First-principles data

We ran optB88-vdW//rev-vdW-DF2 on the reaction Ru(Me-amd)2(CO)2* + H* → Ru(Me-amd)(CO)2* + HMe-amd* on Ru/Si-terminated CsCl-type RuSi(110) (HMe-amd: N,N'-dimethylacetamidine, Me-amd: N,N'-dimethylacetamidinate) (remark: this method puts whole depositions too far uphill) and found that its reaction energy (each species adsorbed separately) is -2.18 eV.
We ran LAK on r²SCAN geometries on an In atom (bonded to 6 O; 3.14 Å from the defect) at an O vacancy (charge +2; the missing O was bonded to 2 In and 1 Zn; nearest metals In at 2.3 Å, Zn at 2.4 Å, In at 2.6 Å, Zn at 2.9 Å and In at 3.1 Å) in amorphous mixed oxide of indium, gallium and zinc in the atomic proportions 4:1:1 (remark: such values missed their lab check, which had only other elements; a learned potential made the glass) and found that its quadrupole coupling C_Q of ¹¹⁵In is 130 MHz.
When Cd on Ga's site next to Mg on Ga's site in wurtzite GaN (P63mc) (charge 0, spin 1, about Cs symmetry, nucleus: Mg with 4 N at 2.02 to 2.06 Å, part of the defect, 2.06 Å from the atom with the most spin) is calculated with DD-PBE0 on HSE06 geometries, the quadrupole coupling eQVzz/h of ²⁵Mg is 7.15 MHz and the net spin on the atom (in its Voronoi cell) is 0.001 electrons.
When an ordered monolayer of the phosphonic acid C10H6F17O3P (R-PO(OH)2 → RPO3* + H2, R = 1H,1H,2H,2H-perfluorodecyl) on bare Rh(111) (3.22 molecules per nm², 2 per cell) is calculated with r²SCAN+rVV10 on rev-vdW-DF2 geometries (remark: not checked against measurements), the reaction energy per molecule (from the uncoated surface and the gas, negative if favourable) is -1.89 eV and the work function of the uncoated surface is 5.24 eV.
We ran harmonic transition-state theory on r²SCAN+rVV10//rev-vdW-DF2 on the reaction Co(Me-amd)2* → Co(CH3NC(CH3)NCH2)(Me-amd)* + H* on Co/Si-terminated CoSi(100) precovered with 5.1 CH3 per nm² (1.56 nm² cell, Me-amd: N,N'-dimethylacetamidinate) (remark: the same calculation in rev-vdW-DF2 missed its lab check on clean surfaces' barriers; the slab's lower magnetic state isn't used; may be too fast, as any rise to the separated fragments isn't counted; may be bound too weakly, as this method favours another spin) and found that its log10 of the reaction probability per collision from the gas (300 °C, if the layer doesn't block it) is 0.0.
When heavily doped CdTe (F-43m) with 3.12% substitution of Cd by Li ([Li] = 4.5×10²⁰ cm⁻³) (periodic impurity array (q = 0), undoped r2SCAN+rVV10 latt. params., w/o SOC) is calculated with TASK on r²SCAN geometries (remark: not checked against measurements), the Fermi level below the valence band edge (undoped host with as many holes in rigid bands) is 0.127 eV and the density of states at the Fermi level (undoped host with as many holes in rigid bands) is 5.4e+21 per eV per cm³.
When aqueous Si–N bond cleavage in Si(NH₂)₂F-NHSiH₃ (Si3N4 cluster model) by H2O with the assistance of H₃PO₄ (3 additional explicit water molecules, 1 M etchant, associative pathway, not the lowest path found) is calculated with LC-ωPBE-D3(BJ)/SMD//B3LYP-D4 (remark: this method missed its lab check; ωB97M-V's Si-N barriers are far below those from measured etch rates), the Gibbs energy barrier at 25 °C (largest rise from the reactants or any minimum reached first) is 66.5 kJ/mol.
We ran ωB97M-V/SMD//B3LYP-D4 on the aqueous oxidation of the Si-H bond of Si(OSiH3)(SiH3)2-H (a cluster model of silicon's native oxide) by H2O2 with F⁻ (multi-step oxidation pathway, 3 extra explicit waters, 1 mol L⁻¹ pre-associated etchant) (remark: this method missed its lab check) and found that its electronic energy of the reactant complex relative to the separated reactants is -25.1 kJ/mol, its electronic energy of the first transition state relative to the separated reactants (Si-O forms and 2 H transfers) is 6.9 kJ/mol, its electronic energy of the intermediate relative to the separated reactants (adduct) is -7.6 kJ/mol, its electronic energy of the second transition state relative to the separated reactants (H-O forms, Si-H breaks, O-O breaks and H transfer) is 49.8 kJ/mol and its electronic energy of the product complex relative to the separated reactants is -481.3 kJ/mol.
We ran HSE06 on r²SCAN+rVV10 geometries on rock salt Zn0.67Mg0.33O with Sn on 4.17% of the cation sites and compensating vacancies on 4.17% of the cation sites (stress-free, one quasi-random Zn28Mg16Sn2O48 cell) (remark: this method missed its lab check) and found that its theoretical band gap (counting any defect levels) is 3.50 eV.
We ran ωB97M-V//r²SCAN+rVV10 with a CCSD(T) cluster correction on the reaction H* + H* → H2(g) (recombinative desorption; both atoms leave one Si atom) with both atoms from the first of two neighbouring top atoms that aren't dimerised (SiH-H and SiH-H) on H-covered Si(001)-2×1, strained by −1.5% in its plane (in-plane supercell area 2.29 nm²) (remark: r2SCAN+rVV10 missed its lab check on barriers; a higher saddle may lie on the way) and found that its reverse barrier (from the adsorbed products) is -0.04 eV.
When the reaction of Mo(OH)Cl₄ with H₂O to form Mo(OH)₂Cl₃ and HCl in the gas phase is calculated with r²SCAN-D4//ωB97X-D3(BJ) (remark: the same calculation in ωB97M-V missed its lab check on transition metals' reaction enthalpies), the reaction enthalpy at 298 K is -3.2 kJ/mol.
When an O atom (bonded to 2 Ga and 1 Zn; 3.93 Å from the defect) at an O vacancy (charge 0; the missing O was bonded to 3 Ga; nearest metals Ga at 1.6 Å, Ga at 1.6 Å, Ga at 2.9 Å, Zn at 3.7 Å and Ga at 3.7 Å) in amorphous Ga-Zn-O with Ga:Zn = 5:1 is calculated with HSE06 on r²SCAN geometries (remark: such values missed their lab check; a learned potential made the glass), the quadrupole coupling C_Q of ¹⁷O is 5.72 MHz.
When single-layer AlInS₂Se with the α-In₂Se₃ structure, layer sequence S–Al–Se–In–S from the bottom (reversed polarity (4-fold metal at top), cell clamped to the polar one (4-fold metal at bottom)) is calculated with r²SCAN+rVV10 (remark: not checked against measurements), the valence band maximum relative to the vacuum above (at 0.25 of the way from Γ to M) is -5.704 eV and the conduction band minimum relative to the vacuum above (at Γ) is -3.887 eV.
We ran HISS on interstitial O near the interface of amorphous HfO2 on amorphous InGaZn4O7 (0.5 Å into the amorphous InGaZn4O7 from interface 1, bonded to 1 Ga + 1 In + 2 Zn at charge 0, bonded to 1 Ga + 1 In + 2 Zn at charge -2) (remark: one site in one model; the glass itself may hold the carrier; includes a wider rearrangement of the stack; the defect moves or rebonds away from this site; the same calculation in HSE06 missed its lab check) and found that its transition level above valence band of amorphous InGaZn4O7 (0/-2) is 2.50 eV.
We ran harmonic transition-state theory on rev-vdW-DF2 on Al(CH₃)* dissociation into Al* and CH₃* on Pt(111) (remark: this method missed its lab check on barriers; a much lower path may exist) and found that its log10 of the forward rate constant in s⁻¹ (200 °C) is 0.0, its log10 of the forward rate constant in s⁻¹ (300 °C) is 2.0, its log10 of the forward rate constant in s⁻¹ (400 °C) is 3.5 and its log10 of the backward rate constant in s⁻¹ (300 °C, per site at unit coverages) is 7.4.
We ran r²SCAN on interstitial Ni in amorphous SrTiO₃ (net charge 0, mean of per-cell minimum-energy sites) (remark: not checked against measurements; a learned potential made the glass) and found that its solution energy (against bulk Ni) is 1.59 eV and its solution energy (against a free Ni atom) is -3.00 eV.